Simulation summary

Formula	Space group	Case	Functional	Remark	Result	measured
Ca₂Pt₃Au₃Al₄	Cmmm	-	DFT-PBEsol	-	isotropic shear modulus μ (Hill approximation) 58.16 GPa; Young's modulus (Voigt–Reuss–Hill average) 151.0 GPa; largest normal-mode wavenumber at the simulation cell's Brillouin-zone center 389.1 cm-1; Poisson's ratio (Voigt–Reuss–Hill average) 0.298; longitudinal sound velocity v_l (polycrystalline) 4.411 km/s; aggregate shear-wave velocity V_S 2.367 km/s	-
delta-GaSe	P63mc	+2% uniaxial strain along [11-20]	r2SCAN+D3(BJ)	without LO-TO splitting	highest phonon wavenumber at q = 0 (without LO–TO splitting) 308 cm-1	unstrained GaSe (ε, P-6m2): highest zone-centre phonon = 308 cm⁻¹ (298 K, A1' mode, Raman)
HfIr4Al3	P4/mmm	-	hybrid DFT (HSE06)	-	N(E) within ~0.2 eV of E_F 0.201 states/eV per atom	-
Ta₃Sn	Pm3̄n	-1.2% equibiaxial strain in (001)	vdW-DF3-opt1	-	N(E) within ~0.2 eV of E_F 1.181 states/eV per atom; energy relative to the unstrained structure 4.636 meV atom⁻¹; mean in-plane stress σ_∥ (positive = tensile) -3.925 GPa	-
TiPtSi	Pnma	-	DFT (r2SCAN)	-	isotropic shear modulus μ (Hill approximation) 104.6 GPa; Young's modulus (Voigt–Reuss–Hill average) 268.0 GPa; Poisson's ratio (Voigt–Reuss–Hill average) 0.281; longitudinal sound velocity v_l (polycrystalline) 5.818 km/s; aggregate shear-wave velocity V_S 3.209 km/s; θ_D from elastic constants 433.9 K	-
Cd₂Sn₂As₂BiSb	C2	-	BEEF-vdW	doubtful: it includes the strain energy of another functional's geometry	ΔH_f -0.01 eV atom⁻¹	-
NaScAg₂Cl₆	R3	-	DFT (r2SCAN)	doubtful	m_e* 3.00 m_0	-
Cd₄SbAsBr₂	I4̄	-	PET-OMat-S (machine-learned potential)	-	compression modulus 24 GPa	-
Au₂ZnGeSe₄	I4̄2m	-	DFT-PBEsol	-	N(E) within ~0.2 eV of E_F 0.112 states/eV per atom	-
CdSnSSe	P-6m2	-	DFT (r2SCAN)	-	ΔH_f -0.50 eV atom⁻¹	-
scandium oxysulfide	P3̄m1	-	DFT-PBEsol	-	ΔH_f -3.14 eV atom⁻¹	Sc2O2S (hexagonal, P63/mmc): formation enthalpy = -1828 kJ/mol (298 K)
Ga₃NPSb	P3m1	+2.25% shear deformation between [0001] and [112̄0]	r2SCAN+D3(BJ)	-	N(E) within ~0.2 eV of E_F 0.146 states/eV per atom; energy relative to the unstrained structure 1.116 meV atom⁻¹; shear stress component 0.816 GPa	-
Ge7Si3	R3m	+2.4% biaxial strain in the (11-20) plane	DFT-PBEsol	-	lowest zone-center optical phonon frequency (negative if imaginary) 50.51 cm-1	-
ordered Cd₀.₇₅Zn₀.₂₅Pt	I4/mmm	-	DFT-PBEsol	-	mean atomic volume 16.0 Å3/atom	-
Si₄GeC₃	P4̄3m	+1.6% equibiaxial strain in (001)	hybrid DFT (HSE06)	-	mean atomic volume 12.9 Å3/atom	-
Ba2Sr7CaMg2	I4mm	-	DFT (r2SCAN)	-	calculated band-gap energy 0.00 eV	-